{"compound": "CoSi2 (cobalt disilicide)", "space_group": "Fm-3m", "system": "chemical (antisite) disorder, Bragg–Williams order parameter 0.74, with 1 for perfect order and 0 for complete disorder, initialized ferromagnetically", "method": "GGA-PBEsol", "remark": "not fully relaxed", "typical dNN(Co–Co) [angstrom]": 2.46, "typical distance d(Co–Si) to the closest Si atom [angstrom]": 2.25, "typical dNN(Si–Si) [angstrom]": 2.52}